Computed values

Compound & Space group & Method & Result \\
\hline
ordered Mg$_{0.75}$Zn$_{0.25}$ & Cmcm & r2SCAN & 3d-projected electron count per Zn site in the occupied bands 10; zinc 3d band centre (filled states only, Fermi level at zero) -7.58 eV \\
Y$_{2}$Hf$_{3}$Si$_{4}$ & P2$_{1}$/c & r2SCAN & ħω_p 2.17 eV; square root of the mean-square Fermi velocity 2.38 ×10⁵ m/s; ρ$_{0λ}$ product 26.8 ×10⁻¹⁶ Ω m²; minimum plasma frequency 1.98 eV; maximum plasma frequency 2.27 eV; best-axis ρλ 24.7 ×10⁻¹⁶ Ω m² \\
C$_{3}$H$_{4}$N$_{9}$O$_{3}$Rb & P$\bar{1}$ & r2SCAN & r2SCAN E$_{g}$ w/o SOC 2.60 eV \\
Cs$_{3}$Bi$_{2}$ScS$_{6}$ & C2/m & r2SCAN+rVV10 & electron effective mass m$_{n}$* (density of states) 0.76 m₀; N$_{c}$ at 300 K 1.7e+19 per cm³; energy separation to the next conduction band 0.62 eV; effective mass (holes) 0.88 m₀; m$_{h}$* (DOS) 3.2 m₀; valence band effective density of states N$_{v}$ at 300 K 1.4e+20 per cm³ \\
K$_{3}$UPu$_{2}$S$_{6}$ & C2/m & r2SCAN+rVV10 shifted to the HSE06 gap & calculated absorption onset relative to the band gap 0.03 eV; threshold energy for direct absorption of 10 per micrometer 0.87 eV; direct absorption coefficient at 589 nm 12 per μm; photovoltaic efficiency limit of a 0.5 μm film from direct optical transitions 23.7 % \\
C$_{4}$H$_{12}$N$_{2}$O$_{10}$Se$_{2}$V$_{2}$ & P2$_{1}$/c & r2SCAN+rVV10 shifted to the HSE06 gap & refractive index n$_{b}$ at 589 nm 1.86; 589 nm refractive index for polarization 37° off the c-axis 1.96; refractive index for 589 nm light polarised at an angle of 10° to the a-axis 2.10 \\
Tl2OsF6 & P-3m1 & r2SCAN & energy above the hull (EAH) 11 meV atom⁻¹; cohesive energy (E$_{coh}$) 3.94 eV atom⁻¹; mass density 7.98 g/cm³; ΔE$_{f}$ with SOC -1.947 eV atom⁻¹ \\
CdZnTiO$_{4}$ & Cmcm & r2SCAN + spin-orbit coupling & spin-orbit-induced spin splitting in the valence band 0.00 meV; linear-in-k valence-band spin-splitting parameter 0.00 eV Å; magnitude of the conduction-band spin splitting 0.00 meV; spin-splitting coefficient α$_{CB}$ 0.00 eV Å \\
Ba2SrGa & P4/mmm & r2SCAN & shear modulus 10.2 GPa; Young's modulus 25.0 GPa; Poisson coefficient 0.23; mass density 3.81 g/cm³; bulk modulus (K) 14.9 GPa; universal anisotropy factor A$_{U}$ 0.28 \\
Sc$_{3}$Ru$_{3}$Ge$_{2}$P & P$\bar{6}$2m & r2SCAN & average interband contribution to Im(ε) in the 800–2500 nm range 11 \\
Sc$_{9}$Ni$_{5}$Ge$_{8}$ & Immm & r2SCAN & electronic DOS at the Fermi energy 0.46 per eV per atom \\
TaVCo & Amm2 & r2SCAN & volume per atom 13.8 Å³/atom \\